Simulation summary

compound  space group  system  functional  remark  result  observed
cubic KTlGeCl₆  F4̄3m, No. 216  on the lattice of CsKGeCl6  HSE06 hybrid DFT  -  lowest optical-branch frequency at the BZ center (negative for an imaginary mode) -26.57 1/cm  -
trigonal MgIr₂Sn₂  P3̄m1, No. 164  -1.5% biaxial strain in the (11-20) plane  PET-OMat-S (machine-learned potential)  -  lowest optical-branch frequency at the BZ center (negative for an imaginary mode) 71.82 1/cm  -
NiAs-type SnCu  P6₃/mmc, No. 194  -1.2% biaxial strain in the (10-10) plane  PET-OMAD-S (machine-learned potential)  -  lowest optical-branch frequency at the BZ center (negative for an imaginary mode) 118.1 1/cm  -
MgAgZn2  P4/mmm  -  HISS  -  lowest optical-branch frequency at the BZ center (negative for an imaginary mode) 99.31 1/cm  -
tetragonal BaRu₂BP  I4mm, No. 107  -  DFT (PBEsol)  -  lowest optical-branch frequency at the BZ center (negative for an imaginary mode) 80.36 1/cm; ρph(300 K) in the ab plane 16.07 micro-ohm cm; c-axis resistivity due to electron-phonon scattering at 300 K 35.03 micro-ohm cm; electron-phonon interaction constant lambda 0.147; electronic MFP λe (T = 300 K) 17.87 nm  -
cubic AgSnSb  F4̄3m, No. 216  +1.5% uniaxial strain along [001]  DFT-LDA  doubtful  lowest optical-branch frequency at the BZ center (negative for an imaginary mode) 67.10 1/cm  -
tetragonal HfZrHg₂  P4mm, No. 99  -  r2SCAN meta-GGA  -  lowest optical-branch frequency at the BZ center (negative for an imaginary mode) 79.77 1/cm  -
trigonal HfTi₂SnC₄  P3m1, No. 156  -  r2SCAN meta-GGA  -  lowest optical-branch frequency at the BZ center (negative for an imaginary mode) 76.50 1/cm; average κL at 300 K 43.92 W/(m·K); lattice thermal conductivity κ⊥ (normal to c) at 300 K 55.81 W/(m·K); Tr(κL)/3 at 300 K with zero isotopic mass variance 48.39 W/(m·K)  -
monoclinic Mo₃S₃Se₂Te  Cm, No. 8  +0.75% biaxial strain in the (001) plane  r²SCAN+D3(BJ)  -  lowest optical-branch frequency at the BZ center (negative for an imaginary mode) 95.14 1/cm  -
Zr2InN  R3m  -  DFT (PBEsol)  -  lowest optical-branch frequency at the BZ center (negative for an imaginary mode) 85.25 1/cm; ρph(300 K) in the ab plane 23.80 micro-ohm cm; c-axis resistivity due to electron-phonon scattering at 300 K 57.18 micro-ohm cm; electron-phonon interaction constant lambda 0.355; electronic MFP λe (T = 300 K) 6.426 nm  -
rhombohedral H₃SBr  R3m, No. 160  +3% uniaxial strain along [1-100], other dimensions held  optB88-vdW  -  lowest optical-branch frequency at the BZ center (negative for an imaginary mode) 103.5 1/cm  -
tetragonal BSi₂P  I4̄2d, No. 122  at 12 GPa  DFT (PBEsol)  -  lowest optical-branch frequency at the BZ center (negative for an imaginary mode) 179.9 1/cm  -
wurtzite AlP  P63mc  +0.8% biaxial strain in the (0001) plane  DFT (PBEsol)  -  lowest optical-branch frequency at the BZ center (negative for an imaginary mode) 100.2 1/cm; average κL at 300 K 74.44 W/(m·K); lattice thermal conductivity κ⊥ (normal to c) at 300 K 75.08 W/(m·K); lattice thermal conductivity κL along c at 300 K 73.16 W/(m·K); Tr(κL)/3 at 300 K with zero isotopic mass variance 74.44 W/(m·K)  unstrained AlP (cubic, F-43m): thermal conductivity 92 W/(m K); unstrained AlP (sphalerite, F-43m): thermal conductivity 92 W/(m K) (300 K); unstrained AlP (zincblende, F-43m): thermal conductivity 90 W/(m K) (298 K)
cubic ZrPt₃  -  -  WC  -  lowest optical-branch frequency at the BZ center (negative for an imaginary mode) 114.8 1/cm  -
orthorhombic WPt₃  Pmmm, No. 47  -  EAM (force field)  -  lowest optical-branch frequency at the BZ center (negative for an imaginary mode) 31.08 1/cm  -
rhombohedral In₂Al₂P₃As  R3m, No. 160  +2% uniaxial strain along [0001]  r2SCAN meta-GGA  -  lowest optical-branch frequency at the BZ center (negative for an imaginary mode) 45.15 1/cm  -